| Crystal | Space group | System | Method | Remark | Surface formation energy [J/m2] |
|---|---|---|---|---|---|
| Ru4RhPt3 | P4mm | (110) facet, thickness t = 3.8 Å | DFT (r2SCAN) | - | 2.62 |
| Ba3Se2Po | P-3m1 | (10-10) facet, thickness t = 12.3 Å | hybrid DFT (HSE06) | - | 0.77 |
| LaBS3 | P2_1/m | (100) facet, thickness t = 10.0 Å | LAK | doubtful: it includes the strain energy of another functional's geometry | 0.28 |
| Y3NiIn2Ga3 | P-62m | (10-10) facet, thickness t = 12.3 Å | r2SCAN+rVV10 | - | 1.15 |